Formula & System & Functional & Remark & Result \\
\hline
an O vacancy near the interface of Al2O3 on In-terminated InP(001) & 3.5 Å into the amorphous Al2O3 from interface 1, the upper cation-terminated (001) face of InP against Al2O3, at a site bonded to 3 Al & TASK & one site in one model; one charge is only metastable; includes a wider rearrangement of the stack; a lower structure may be missing; the same calculation in HSE06 missed its lab check & +2/+1 CTL relative to the InP VBM 2.67 eV \\
INT3 species formed when aqueous H$_2$F$_3$⁻ cleaves the Si-N bond of the silicon nitride cluster model Si(NH$_2$)$_2$(OH)-N(SiH$_3$)$_2$ & 3 further explicit waters, etchant at 1 mol/L, associative path; at this point: adduct & ωB97M-V/SMD//B3LYP-D4 & - & Si(central)–N(leaving) Wiberg index 0.61; partial charge on the central Si from IAO population analysis 1.83 e; intrinsic atomic orbital (IAO) charge of the departing nitrogen -1.32 e \\
O-vacancy defect with NH added, near the a-La$_2$O$_3$/a-SiO$_2$ heterointerface & 1.8 Å into the amorphous La2O3 from interface 1 & DFT-HSE06 & one site in one model; the passivant doesn't stay bonded at the defect; this method missed its lab check & A$_{iso}$(14N) of the atom with the highest spin population, q = +3 21.7 MHz \\
amorphous SiO$_2$ with 1.4 × 10¹⁴ free OH groups/cm² & etch step (*O)3Si(OH) + HF(g) + NH3(g) → (*O)2SiF(OH) + *OH + NH3(g) (HF breaking the Si-O back bond, with NH3 as the proton's relay), at the Si that starts bonded to O at 1.62, O at 1.63, O at 1.65 and O at 1.66 Å, whose 1.66 Å bond breaks, 1.45 nm² cell & r²SCAN+rVV10 & this method missed its lab check on barriers; a higher saddle may lie on the way; one patch of a glass that a learned potential made; one site of one small amorphous model; other bonds change too; the saddle covers only a later part of the step; the saddle may be that of another motion; the surface is metastable, as it has a lower form & effective activation energy E$_a$,eff (largest rise from any state to any subsequent state, desorption included) 0.80 eV \\
fcc Ni & substitutional sulfur dopant (SNi) & RPBE & this method missed its lab check & relaxation volume 2.3 Å3; rate of change of formation energy with (111) in-plane biaxial tensile strain -37 meV/%; rate of change of the formation energy with uniaxial-stress tensile strain along [100], lowest value over orientations -18 meV/%; maximum ∂E$_{form}$/∂ε over orientations, uniaxial tension along [100] with lateral relaxation -2 meV/% \\
amorphous In-Ga-Zn oxide (In:Ga:Zn = 1:1:4) & Zn atom (bonded to 4 O at 1.93 to 2.05 Å), defect-free, quenched sample 5 & LAK on r²SCAN geometries & such values missed their lab check; a learned potential made the glass & ⁶⁷Zn C_Q 26.1 MHz \\
periclase (MgO) & boron–vacancy defect pair (BMg–VO), charge 0, spin 1/2, about Cs symmetry, nucleus: O with 1 B at 1.50 Å and 5 Mg at 2.09 to 2.40 Å, 1.5 Å from the atom with the most spin, mean of 2 alike & DFT-HSE06 & - & ¹⁷O principal hyperfine coupling constant (smallest in magnitude) -10.9 MHz; intermediate-magnitude principal value of the ¹⁷O hyperfine tensor -14.8 MHz; ¹⁷O principal hyperfine coupling constant (largest in magnitude) -31.8 MHz; core correction A$_{1c}$ to the ¹⁷O Fermi-contact hyperfine coupling 2.51 MHz \\
In-Zn-O in the amorphous phase (In:Zn at. ratio 1:2) & Zn atom (bonded to 4 O and 1 H; to 4 O without the defect; 1.70 Å from the defect) at an O vacancy holding one H (charge -1; as H on metal; the missing O was bonded to 4 Zn; nearest metals Zn at 1.6 Å, Zn at 1.6 Å, Zn at 1.8 Å, Zn at 2.1 Å and Zn at 3.3 Å) & DFT-r2SCAN & not checked against measurements; a learned potential made the glass; it may ionize in a larger cell; metals trap two of the electrons, and in HSE06 such forms are almost never as stable as charge +1; without the cell's charged background, about 0.2 eV higher per unit of positive charge; with the core hole its sign may differ & initial-state ΔBE(Zn 1s) vs. the Zn mean in the defect-free film 0.05 eV; initial-state Zn 1s core-level shift (CLS) from the same atom's binding energy in the pristine structure -0.19 eV \\